Calculated properties

Within RPBE//r2SCAN+rVV10, the reaction Sn-O-H* + HfCl4 → Sn-O-HfCl3* + HCl (next cycle's ligand exchange; following O-H* + SnCl4 → O-SnCl3* + HCl and then O-SnCl3* + H2O → O-SnCl2(OH)* + HCl and then O-SnCl2(OH)* + H2O → O-SnCl(OH)2* + HCl and then O-SnCl(OH)2* + H2O → O-Sn(OH)3* + HCl; the grafted Sn is bonded to one O and one OH of the surface) on α-cristobalite SiO2(101) with 4.9 single silanols per nm² (1.63 nm² cell) (remark: not checked against measurements; the starting surface has a lower form) is found to have an adsorption energy before reaction (negative if bound) of -0.66 eV.